First-principles data

Formula	Space group	Theory	Result
YBi2F11	Ibam	r2SCAN	colour parameter L* 23; CIELAB a* (+ red, − green) 0.00; CIELAB b* -7; C* 7
BaLaRh	R-3m	r2SCAN+rVV10	electron occupation of the 5p subshell per barium atom 5.9; Ba 5p-band center vs. E_F (occupied states) -14.00 eV; electron occupation of the 5d subshell per lanthanum atom 2.1; La 5d-band center vs. E_F (occupied states) -1.91 eV; electron occupation of the 4f subshell per lanthanum atom 0.2; La 4f-band center vs. E_F (occupied states) -2.21 eV
Na3Sr3AlSb4	P63mc	r2SCAN+rVV10	V_zz(Na) -0.87 ×10²¹ V/m²; Na quadrupolar asymmetry parameter η_Q 0.98; absolute value of eQV_zz/h at the sodium nucleus 2.19 MHz; position of the highest-frequency peak in the sodium NQR spectrum 1.26 MHz; V_zz(Sr) -2.12 ×10²¹ V/m²; Sr quadrupolar asymmetry parameter η_Q 0.98
In5I6	C2/m	r2SCAN+rVV10	enthalpy of formation -0.5 eV/atom
Ba4Ag	P4/nbm	r2SCAN	(ρλ)_max (worst transport axis) 48.2 ×10⁻¹⁶ Ω m²
Cu4(PO4)3	P-1	HSE06	magnitude of the largest Cu magnetic moment within atomic spheres 0.79 μ_B
U2Ti	P6/mmm	r2SCAN	colour parameter L* 86; CIELAB a* (+ red, − green) -1; CIELAB b* 0.00; C* 1
Y3Ag	Immm	r2SCAN	Fermi-level density of states 1.19 per eV per atom
MnCo2ZnN	P4/mmm	r2SCAN	V_zz(N) -1.27 ×10²¹ V/m²; N quadrupolar asymmetry parameter η_Q 0.00; absolute value of eQV_zz/h at the nitrogen nucleus 0.629 MHz; position of the highest-frequency peak in the nitrogen NQR spectrum 0.472 MHz
NaTlCdCl4	P21/m	r2SCAN+rVV10	Cd–Cl nearest-neighbor distance 2.44 Å; Na–Cl nearest-neighbor distance 2.76 Å; Tl–Cl nearest-neighbor distance 3.04 Å
Y2RhSbO7	Imma	r2SCAN	electron DOS effective mass 0.84 m_e; effective density of states for electrons at T = 300 K 1.9e+19 cm^-3; spacing of the two lowest CBs 0.32 eV; effective mass of holes 1.7 m_e; hole density-of-states effective mass 1.7 m_e; valence band effective density of states N_v at 300 K 5.7e+19 cm^-3
AgRuF7	P21/c	r2SCAN	44 component of the elastic stiffness tensor in Voigt notation 3.5 GPa; 55 component of the elastic stiffness tensor in Voigt notation 10.7 GPa; 66 component of the elastic stiffness tensor in Voigt notation 5.9 GPa; 15 component of the elastic stiffness tensor in Voigt notation -9.0 GPa; 25 component of the elastic stiffness tensor in Voigt notation -3.3 GPa; 35 component of the elastic stiffness tensor in Voigt notation 4.2 GPa
LiAg2Br2Cl	Cmc21	r2SCAN + spin-orbit coupling	valence-band spin-splitting energy 5 meV; spin-splitting coefficient α_VB 0.16 eV Å; energy separation of the spin-split conduction bands 0.00 meV
K2Na2HgSb2	R-3m	r2SCAN+rVV10	E_above_hull 66 meV atom⁻¹; cohesive energy 1.95 eV/atom; crystallographic density D_x 3.46 g cm⁻³; formation energy per atom including spin-orbit coupling -0.473 eV/atom
Ti3PtN	I4/mcm	r2SCAN	ε′(633 nm) 1.9; ε″(633 nm) 18
ScPd9Ga2	P4/mmm	r2SCAN	Pd–Ga nearest-neighbor distance 2.72 Å; first-neighbor distance r(Pd–Pd) 2.73 Å; Sc–Pd nearest-neighbor distance 2.78 Å